Computed values

formula & space group & system & theory & elastic Debye temperature [K] \\
\hline
Sr4AuAg3 & Pmm2, orthorhombic & on the lattice of Sr4AuZn3 & PBEsol & 176.7 \\
Au2CuIn & I-4m2, tetragonal & - & PET-OMAD-S (machine-learned potential) & 158.1 \\
CaBeNH & P3m1 & - & PBEsol & 702.6 \\
ordered Si0.5Sn0.5 & P3m1, trigonal & - & r2SCAN & 334.6 \\
CuGa2PS2 & I-4m2, tetragonal & - & LDA & 396.4 \\
AgSc2AsSe2 & I-4m2 & - & PBEsol & 136.8 \\
HfS2 (hafnium disulfide) & Pca21, orthorhombic & - & r2SCAN & 336.8 \\
YTaBi2O8 & Immm, orthorhombic & - & PBEsol & 382.2 \\
La4In5Se13 & Pbam, orthorhombic & - & r2SCAN & 221.7 \\
ordered PbS0.5Te0.5 & R-3m, rhombohedral & - & PBEsol & 203.7 \\
La4AlSbSe2 & P2/m & - & PBEsol & 230.7 \\
Y4Ru4Ga & C2/m, monoclinic & on the lattice of Y4Co4Ga & PBEsol & 283.7 \\
CsRbBa2P2 & P-4m2 & - & r2SCAN & 128.9 \\
Ag2Au & P-3m1 & - & PBEsol & 204.2 \\
InGa2Al3N6 & P3m1, trigonal & - & PBEsol & 646.1 \\
CaAuAs & I41md & - & PET-OMAD-S (machine-learned potential) & 201.6 \\
ScSiO & R-3m & - & HSE06 & 632.8 \\
ZrCo3 & Pm-3m, cubic & on the lattice of ZrIr3 & PBEsol & 303.1 \\
CdSiCl6 & R-3, rhombohedral & - & r2SCAN & 280.4 \\
LuNbO4 & P2/c & - & PBEsol & 433.5 \\
ordered Hg0.6Zn0.4S & I-4m2, tetragonal & - & PBEsol & 214.3 \\
Sr2SbI & R-3m, rhombohedral & - & PBEsol & 173.8 \\
MnRh2Ga & Fm-3m, cubic & - & r2SCAN & 423.0 \\
LiGaSTe & Cc, monoclinic & - & PBEsol & 231.2 \\
CeNF & R-3m & on the lattice of ThNF & r2SCAN & 350.0 \\
Al2SnTe & I-42d, tetragonal & on the lattice of Al2SnSe & PBEsol & 246.3 \\
BaYSe2Cl & P4/mmm, tetragonal & - & LDA & 250.4 \\
CaSnC2O6 & R-3, rhombohedral & - & PBEsol & 374.7 \\
BiGaTeO6 & P312, trigonal & - & PBEsol & 425.3 \\
Sc2Ni3 & Cmce, orthorhombic & - & HSE06 & 319.6 \\
YInHf2O7 & Imma, orthorhombic & - & r2SCAN & 470.8 \\
YSc2AlN4 & Cm & - & PBEsol & 741.8 \\